Simulation summary

With MACE-MPA-0 (machine-learned potential), we obtain for TaWCN (Pmm2, no. 25) (ε_biax = +2% in the (001) plane) an energy relative to the unstrained cell of 15.85 meV/atom and a mean in-plane stress, positive in tension of 11.68 GPa.
With PBE, we obtain for SiO2 (P6_222, no. 180) (-1% [11-20] uniaxial strain) an energy relative to the unstrained cell of 0.593 meV/atom and a uniaxial stress, positive in tension of -1.232 GPa.
Calculations on D019 Ti3Ga (P63/mmc) (-1.5% uniaxial strain along [11-20]) with r2SCAN+rVV10 yield an energy relative to the unstrained cell of 1.513 meV/atom and a uniaxial stress, positive in tension of -2.145 GPa.
With PET-OMat-S (machine-learned potential), we obtain for cubic Li3Bi (Fm-3m) (-2.25% uniaxial strain along [111]) an energy relative to the unstrained cell of 2.460 meV/atom and a uniaxial stress, positive in tension of -1.913 GPa.
Calculations on Si4C3Ge (Amm2, no. 38) (-2% [001] uniaxial strain) with PET-OMat-S (machine-learned potential) yield an energy relative to the unstrained cell of 3.304 meV/atom and a uniaxial stress, positive in tension of -4.111 GPa.
Calculations on TaNb4N5 (Amm2) (+1.5% biaxial strain in the (001) plane) with PET-OMat-S (machine-learned potential) yield an energy relative to the unstrained cell of 10.93 meV/atom and a mean in-plane stress, positive in tension of 10.21 GPa.
With rigid-ion Morse (force field), we obtain for MnZnTi2O6 (R3, no. 146) ([1-100], [11-20] shear strain component = +1.5%) an energy relative to the unstrained cell of 0.715 meV/atom and a shear stress of 1.419 GPa.
With EAM (force field), we obtain for AuPb4 (Ccce, no. 68) ([100], [001] shear strain component = +4.5%) an energy relative to the unstrained cell of 1.737 meV/atom and a shear stress of 0.419 GPa.
With PBEsol, we obtain for a sheet of Hf2TiSe6 (-2% uniaxial strain in its plane, at right angles to a shortest lattice vector) an energy relative to the unstrained cell of 3.196 meV/atom and a uniaxial stress, positive in tension of -1.364 N/m.
With PBE, we obtain for LiSbSe2 (I4_1/amd, no. 141) (ε_biax = +0.75% in the (100) plane) an energy relative to the unstrained cell of 0.839 meV/atom and a mean in-plane stress, positive in tension of 0.710 GPa.
With r2SCAN, we obtain for Y3Sc2In3N8 (Cm) (+1% biaxial strain in the (010) plane) an energy relative to the unstrained cell of 2.906 meV/atom and a mean in-plane stress, positive in tension of 3.775 GPa.
With PET-OMat-S (machine-learned potential), we obtain for PtPd5Ge2Si (Pm, no. 6) (+2% [100] uniaxial strain) an energy relative to the unstrained cell of 0.938 meV/atom and a uniaxial stress, positive in tension of 1.012 GPa.
Calculations on rock-salt HfC (Fm-3m) (-2% uniaxial strain along [001]) with MACE-MPA-0 (machine-learned potential) yield an energy relative to the unstrained cell of 8.617 meV/atom and a uniaxial stress, positive in tension of -11.28 GPa.
Calculations on Cu2ZnO4 (I4_1/amd, no. 141) (ε_biax = -1% in the (100) plane) with MACE-MPA-0+D3(BJ) (machine-learned potential) yield an energy relative to the unstrained cell of 1.176 meV/atom and a mean in-plane stress, positive in tension of -1.658 GPa.
With PET-OMat-S (machine-learned potential), we obtain for Mg3ZnSe4 (R-3m, no. 166) ([0001], [1-100] shear strain component = +6.75%) an energy relative to the unstrained cell of 10.11 meV/atom and a shear stress of 2.389 GPa.
Calculations on Al3As2Sb (I-4m2, no. 119) (ε_biax = +1% in the (001) plane) with LDA yield an energy relative to the unstrained cell of 1.542 meV/atom and a mean in-plane stress, positive in tension of 1.007 GPa.